Simulation summary

Q: What does r²SCAN give for ordered Mg$_{0.75}$Zn$_{0.25}$Se [No. 215]?
A: The mean electron effective mass is 0.20 m_e.

Task: estimate the PBEsol result for MgIn$_2$GeO$_6$ [No. 146].
Answer: mean electron effective mass 0.23 m_e

Task: estimate the r²SCAN+D3(BJ) result for CsGeSbI$_6$ [No. 149].
Answer: mean electron effective mass 0.66 m_e

Task: estimate the PBEsol result for Li$_2$Ta$_3$Nb$_3$O$_{16}$ [No. 5].
Answer: mean electron effective mass 1.48 m_e

Task: estimate the r²SCAN+rVV10 result for SrCu$_2$GeS$_2$Se$_2$ [No. 5].
Answer: mean electron effective mass 0.42 m_e

Task: estimate the MGGAC result for In4GaAs4Sb [R3m].
Answer: mean electron effective mass 0.07 m_e

Task: estimate the rMGGAC result for YTlSTe [No. 160].
Answer: mean electron effective mass 1.01 m_e

Task: estimate the WC result for MgIn$_2$Te$_4$ [No. 87].
Answer: mean electron effective mass 0.26 m_e

Task: estimate the r²SCAN+D3(BJ) result for Ge$_3$Ga$_3$Sb$_3$Se$_2$S [No. 157].
Answer: mean electron effective mass 0.20 m_e

Task: estimate the r²SCAN+SOC result for Cs$_3$RbAu$_2$As$_2$ [No. 6].
Answer: mean electron effective mass 0.43 m_e

Q: What does r²SCAN+D3(BJ) give for TiSHI [R3m]?
A: The mean electron effective mass is 1.28 m_e.

Task: estimate the PBEsol result for MgZn$_4$Se$_3$Te$_2$ [No. 160].
Answer: mean electron effective mass 0.10 m_e